Simulation summary

1. the gas-phase reaction La(NEt2)3 + NH3 → La(NH2)(NEt2)2 + HNEt2: transition-state theory on ωB97M(2)//PBE0-D3(BJ) (remark: not checked against measurements; the saddle lies below the separated products; the reactants first form a complex; the barrier from the reactants' complex may be much higher) log10 of the rate per molecule in s⁻¹ under 100 Pa of the co-reactant (200 °C) 6.2, log10 of the rate per molecule in s⁻¹ under 100 Pa of the co-reactant (300 °C) 5.6, log10 of the rate per molecule in s⁻¹ under 100 Pa of the co-reactant (400 °C) 5.1
2. the gas-phase dissociative ionization e⁻ + MoF4(NH2) → MoF3(NH2) + F⁺ + 2 e⁻: CCSD(T)//ωB97X-D3(BJ) (remark: not checked against measurements; some of this molecule's thresholds have a large triples correction) thermochemical threshold energy at 0 K 21.98 eV
3. CsCl-type RuAl(110) / about 5 Å of melt-quenched TaN / CsCl-type RuAl(110) junction, the lowest in energy of 3 small samples, listed from the bottom up, close-packed rows parallel: PBEsol (remark: the same calculation in r2SCAN missed its lab check; a learned potential made the glass; the film has reacted with the leads) rigid work of separation (at the weakest rigid cut) 4.68 J/m², relaxed work of separation (at the weakest rigid cut) 3.73 J/m², rigid work of separation (between the lower RuAl and the TaN) 4.68 J/m², rigid work of separation (between the TaN and the upper RuAl) 5.04 J/m²
4. diamond cubic silicon [Fd-3m], point defect Pt_i, charge +1, spin 1/2, about C2h symmetry, nucleus: Pt with 6 Si at 2.38 to 2.43 Å, part of the defect, 2.38 Å from the atom with the most spin: PBEsol on HSE06 geometries (remark: transition-metal guests' couplings missed their lab check; probably depends on the cell's size; much of the isotropic part may be the PAW potential's error; the orbital term is left out, and may be large) isotropic ¹⁹⁵Pt hyperfine coupling a -114 MHz
5. clean m-HfO2(-111) surface with an adsorbed Rh_3 cluster, lowest form found, unreacted with the surface: rev-vdW-DF2 (remark: the same calculation in r2SCAN+rVV10 missed its lab check; rests on an intact structure that is metastable against reacting with the surface) binding energy per atom against isolated adatoms (positive if bound) 0.79 eV, energy to detach one atom as an isolated adatom 0.90 eV
6. the gas-phase dissociative electron attachment e⁻ + Au(C2H4) → Au⁻ + C2H4: PBE0-D3(BJ)//ωB97X-D3(BJ) (remark: not checked against measurements) thermochemical threshold energy at 0 K -1.49 eV
7. removal of NH2 from gaseous ZnH(NH2) to leave ZnH: CCSD(T)//ωB97X-D3(BJ) (remark: not checked against measurements) bond dissociation energy at 0 K 3.74 eV
8. Ca-doped polar orthorhombic Hf0.5Zr0.5O2 (Pca2₁) with Ca on 6.25% of cation sites and charge-compensating vacancies on 3.12% of O sites, stress-free, one quasi-random Hf15Zr15Ca2O62 cell, uniform polarization reversal with oxygen crossing the cation planes, through Pbcm: LDA (remark: not checked against measurements) switching barrier 142.4 meV per formula unit, energy of the reversed state relative to the start, with the dopants left in place 1.1 meV per formula unit, spontaneous polarization (half the charge switched along c) 64.2 μC/cm²
9. loss of one H atom from adsorbed BHN(CH3)2 to the W(110) surface, leaving BN(CH3)2* and H*: rev-vdW-DF2 B-H distance in the transition state (breaking bond) 1.81 Å, magnitude of the transition state's imaginary frequency (rigid slab) 715 cm-1, net Bader charge on the adsorbate in the transition state -0.75 e, zero-point correction to the forward barrier -0.10 eV
10. O interstitial at the Σ27 boundary joining (1 -4 1) and (-11 -4 5) planes of two bcc Mo grains, asymmetric, misorientation 35.4°, site ranked 27 of 87 from the most stable by a learned potential, 0.79 solute atoms per nm²: RPBE (remark: not checked against measurements) segregation energy from its most stable site in bulk Mo (negative if bound) -1.84 eV
11. bixbyite indium(III) oxide, (Vac_In + Ga_In) complex, charge 0, spin 1/2, on the In site with 6 O at a mean 2.19 Å and the In site with 6 O at a mean 2.19 Å, about C1 symmetry, nucleus: O with 1 O at 1.31 Å and 2 In at 2.44 to 2.47 Å, 1.31 Å from the atom with the most spin: HSE06 principal ¹⁷O hyperfine value (smallest in size) 30.8 MHz, principal ¹⁷O hyperfine value (middle in size) 36.1 MHz, principal ¹⁷O hyperfine value (largest in size) -211 MHz, core-polarization part of the isotropic ¹⁷O hyperfine coupling 67.8 MHz
12. a-In-Ga-O (cation ratio In:Ga = 1:5), Ga atom (bonded to 4 O; 3.33 Å from the defect) (the lower in shift of 2 such) at an O vacancy (charge +2; the missing O was bonded to 3 Ga; nearest metals Ga at 2.0 Å, Ga at 2.1 Å, Ga at 2.5 Å, In at 3.0 Å and Ga at 3.3 Å): r2SCAN (remark: not checked against measurements; a learned potential made the glass; without the cell's charged background, about 0.2 eV higher per unit of positive charge; with the core hole its sign may differ) initial-state Ga 1s binding-energy shift (relative to its element's mean in the defect-free film) 0.31 eV, initial-state Ga 1s binding-energy shift (relative to the same atom without the defect) 0.35 eV
13. 4H-silicon carbide, point defect Vac_Si, 4H polytype, charge -3, spin 1/2, on the quasi-cubic site of Si, about Cs symmetry, nucleus: C with 4 Si at 1.87 to 1.91 Å, 3.15 Å from the atom with the most spin: DD-PBE0 on HSE06 geometries (remark: rough, as it's sensitive to the k-mesh) isotropic ¹³C hyperfine coupling a -5.40 MHz, axial ¹³C hyperfine coupling b (A∥ = a + 2b) 2.38 MHz
14. HfZrO4 [Pc], vacancy of Zr, net spin 1 μB at charge -1 and 0 μB at charge -2: HSE06 (remark: such energies were too low in their lab check) vertical emission energy if radiative (electron capture at charge -1) 2.16 eV, vertical photoionization energy (electron release from charge -2) 5.24 eV
15. gas-phase protolysis Ru(EtCp)(dmpd) + HI → Ru(EtCp)I + Hdmpd, Hdmpd: 2,4-dimethyl-1,3-pentadiene, dmpd: 2,4-dimethylpentadienyl: r2SCAN-D4//ωB97X-D3(BJ) (remark: the same calculation in ωB97M-V missed its lab check on activation energies; a far lower saddle may exist) transition-state enthalpy at 298 K (relative to the separated reactants, singlet path, step 1 of 2) -20.5 kJ/mol
16. Ta in place of one Al atom in the top plane of the Al/Sc-terminated Al3Sc(111) surface: rev-vdW-DF2 (remark: this method missed its lab check on pure metals) substitution energy (Ta taken from solid Ta, Al returned to solid Al) 1.97 eV, segregation energy (from the like site 4.9 Å deep, negative if this site is favored) 0.57 eV
17. (01-12) surface of α (corundum, R-3c) Al2O3, with water at a chemical potential of -1.5 eV from a free molecule's energy at 0 K, lowest termination found: r2SCAN+rVV10 (remark: not checked against measurements) water coverage 8.2 H2O per nm²
18. F/Ge(100)-(2×1) with F-Ge-Ge-F dimers, etch step (*Ge)2GeF2 + HF(g) → (*Ge)GeF3 + *GeH (HF breaking the Ge-Ge back bond; once the site has reacted with 1 F2), 1.28 nm² cell: transition-state theory on rev-vdW-DF2//r2SCAN+rVV10 (remark: r2SCAN+rVV10 missed its lab check on barriers) log10 of the rate of crossing the barrier in s⁻¹ (from the gas at 1 Torr, per free site, 25 °C) -14.3, log10 of the rate of crossing the barrier in s⁻¹ (from the gas at 1 Torr, per free site, 250 °C) -6.7, log10 of the rate of crossing the barrier in s⁻¹ (from the gas at 1 Torr, per free site, 600 °C) -2.5, log10 of the rate constant of crossing the barrier in s⁻¹ (from the adsorbed state, 25 °C) -11.5, log10 of the rate constant of crossing the barrier in s⁻¹ (from the adsorbed state, 250 °C) -0.9, log10 of the rate constant of crossing the barrier in s⁻¹ (from the adsorbed state, 600 °C) 4.8
19. amorphous indium gallium zinc oxide with an atomic ratio of In:Ga:Zn = 3:1:2, O atom (bonded to 3 In and 1 Ga; to 2 In and 1 Ga without the defect; 2.89 Å from the defect) at an O vacancy (charge 0; the missing O was bonded to 2 In and 2 Zn; nearest metals Zn at 1.7 Å, In at 2.0 Å, Zn at 2.3 Å, In at 2.5 Å and In at 3.2 Å): HSE06 on r2SCAN geometries (remark: such values missed their lab check; a learned potential made the glass; it may ionize in a larger cell) quadrupole coupling C_Q of ¹⁷O 3.13 MHz
20. Ta2Se8I [I422], r2SCAN structure: r2SCAN+SOC (remark: without dispersion, so weakly bound layers or chains may lie too far apart) product ρλ of resistivity and mean free path (constant mean free path, along a) 3240 ×10⁻¹⁶ Ω m², product ρλ of resistivity and mean free path (constant mean free path, along c) 43.6 ×10⁻¹⁶ Ω m², product ρλ of resistivity and mean free path (constant mean free path, from the conductivity's mean over directions) 127 ×10⁻¹⁶ Ω m²
21. a (001) superlattice of anatase TiO2 and GeO2, 3 and 1 cation planes in turn, stress-free: LDA (remark: not checked against measurements) energy relative to 0.75 anatase TiO2 + 0.25 rutile GeO2 97.5 meV per formula unit
22. the reaction RuCp2* → Ru(cyclo[CCHCHCHCH])(Cp)* + H* on Ru(0001) precovered with 10.1 H per nm², 1.59 nm² cell: harmonic transition-state theory on rev-vdW-DF2 (remark: this method missed its lab check on clean surfaces' barriers; the search may have missed a lower arrangement of the layer; any barrier to entering the layer is left out; may be too fast, as any rise to the separated fragments isn't counted) log10 of the reaction probability per collision from the gas (300 °C, if the layer doesn't block it) 0.0
23. reaction MoH2Cp2(g) + 2 SiH4(g) → MoSi2(s) + 2 CpH(g) + 4 H2(g): CCSD(T) with measured sublimation enthalpies and rev-vdW-DF2's formation energy of the solid reaction enthalpy at 298 K -2.05 eV
24. BaAu2Sn2 [P4/nmm], r2SCAN structure: r2SCAN product ρλ of resistivity and mean free path (constant mean free path, along a) 12.8 ×10⁻¹⁶ Ω m², product ρλ of resistivity and mean free path (constant mean free path, along c) 31.9 ×10⁻¹⁶ Ω m², product ρλ of resistivity and mean free path (constant mean free path, from the conductivity's mean over directions) 16.0 ×10⁻¹⁶ Ω m²
25. monoclinic zirconium dioxide [P21/c], (C_O + Al_Zr) complex, charge +3, at a 3-fold site of O, C1 symmetry, local vibrational mode: the 2nd highest of 3, mainly a stretch of O-C: r2SCAN share of the mode's kinetic energy (on the defect's C) 0.67, share of the mode's kinetic energy (on an O 1.31 Å from the defect's C) 0.30
26. atomic I adsorbed on Al-terminated γ-TiAl(110): detailed balance with unit sticking on r2SCAN+rVV10//rev-vdW-DF2 (remark: the same calculation in rev-vdW-DF2 missed its lab check on binding energies; the slab's lower magnetic state isn't used) log10 of the desorption rate constant in s⁻¹ (200 °C) -13.4, log10 of the desorption rate constant in s⁻¹ (300 °C) -8.7, log10 of the desorption rate constant in s⁻¹ (400 °C) -5.4
27. thermal-mode ALD of NiSi2, step 1 Ni(CH2CHCH2)2, step 2 SiH2Cl2, on the Si-terminated NiSi2(111) growth surface, doses: 10 Pa for 2 s then 100 Pa for 10 s, with 5 s purges: a mean-field microkinetic model on optB88-vdW//rev-vdW-DF2 (worse than guessing on published processes) (remark: this model missed its lab check; growth from the precursor alone may be false; the model has no sink for the precursor's carbon, so any that stays limits growth; saturation is unsure, as dense layers rebuild the surface; unlimited, CVD-like growth from an endless supply of gas, off the film's composition, with solid C favoured) net Ni growth per cycle (400 °C) 410 atoms/nm², net Si growth per cycle (400 °C) 0.67 atoms/nm²
28. zinc-blende GaAs [F-43m], interstitial Ir, net spin 1 μB at charge +2 and 2 μB at charge +1: HISS (remark: the spin is unsure) mass-weighted displacement ΔQ between the charge states (+2/+1) 2.22 amu^½ Å, largest displacement of an atom between the charge states (+2/+1) 0.09 Å
29. gaseous AlH(NH2)2⁺, doublet, cation of: diamidohydridoaluminium: ωB97X-D3(BJ) Al-H distance (center to ligand) 1.548 Å, shortest Al-N distance (center to ligand) 1.744 Å, longest Al-N distance (center to ligand) 1.942 Å, smallest H-Al-N angle 116 degrees, largest H-Al-N angle 140 degrees, N-Al-N angle 104 degrees
30. near-interface Si dangling bond with two C and one N back-bonds at nitrided SiO2 on 4H-SiC(11-20), 0.6 Å into the 4H-SiC from interface 2, total charge 0, reaction: Si-H + HF → Si-F + H2: HISS + transition-state theory with a kT/h prefactor (remark: one path at one site in one model; not checked against measurements) log10 of the zero-point-corrected forward rate per second (at 125 °C) -4.8, log10 of the zero-point-corrected forward rate per second (at 400 °C) 2.6, log10 of the zero-point-corrected reverse rate per second (at 125 °C) -13.8, log10 of the zero-point-corrected reverse rate per second (at 400 °C) -2.6
31. polar orthorhombic HfO2 (space group 29) with a cation-site Ti fraction of 9.38%, stress-free, one quasi-random Hf29Ti3O64 cell, uniform polarization reversal with the polar and spacer layers swapping roles: LDA (remark: not checked against measurements) switching barrier 102.4 meV per formula unit, energy of the reversed state relative to the start, with the dopants left in place 0.1 meV per formula unit, spontaneous polarization (half the charge switched along c) 57.2 μC/cm²
32. the aqueous cleavage of the Si-N bond of SiH(NH2)2-NHSiH3 (a cluster model of hydrogen-rich nitride or polysilazane) by acid hydrolysis with H3O⁺, 3 further explicit waters, etchant at 1 mol/L, associative path: ωB97M-V/C-PCM//B3LYP-D4 (remark: this method missed its lab check) Gibbs energy of the reactant complex relative to the separated reactants (25 °C) -15.8 kJ/mol, Gibbs energy of the first transition state relative to the separated reactants (Si-O forms, 25 °C) -4.6 kJ/mol, Gibbs energy of the first intermediate relative to the separated reactants (adduct, 25 °C) -28.2 kJ/mol, Gibbs energy of the second intermediate relative to the separated reactants (adduct, 25 °C) 2.6 kJ/mol, Gibbs energy of the third intermediate relative to the separated reactants (adduct, 25 °C) -73.5 kJ/mol, Gibbs energy of the fourth transition state relative to the separated reactants (Si-O forms, 25 °C) -32.1 kJ/mol